Simulation summary

MACE-MPA-0 (machine-learned potential) predicts that the (100) face of IrMn2Mg (space group Ama2) (6.7 Å film) (remark: not the ground state) has a surface energy σ of 1.3 J/m^2. HSE06@PBE predicts that an atomically thin sheet of AlCl3 (space group C2/m) (1 layer) has a calculated E_gap of 7.1 eV. PBE predicts that a neutral Ni-on-Se antisite in NiSe2 (space group Pa-3) (24-atom cell) has a DOS near EF (about ±0.4 eV) of 0.695 states/eV per atom. PBEsol gives the (010) surface of Zr4CrN5 (space group Immm) (6.8 Å film) a ⟨dNN⟩ of 2.177 angstrom, a slab thickness between the outermost nuclei of 4.686 angstrom and a smallest interatomic separation of 2.108 angstrom. PBEsol predicts that an atomically thin sheet of Ti4S4Te3Se (remark: doubtful) has a work function φ of 5.2 eV. r2SCAN gives Ga4B2Sb5P (space group P1) (remark: doubtful: it includes the strain energy of another functional's geometry) a ΔE_mix vs. Cc Ga2BP3 and Cc Ga2BSb3 of 49.07 meV/atom. rev-vdW-DF2 gives the (110) face of WGeSi (space group I4mm) (9.2 Å film) (remark: doubtful: it includes the strain energy of another functional's geometry) a surface energy σ of 2.2 J/m^2. PBEsol predicts that the (010) face of Zn5HgTe6 (space group Cm) (6.5 Å film) has a calculated E_gap of 1.4 eV.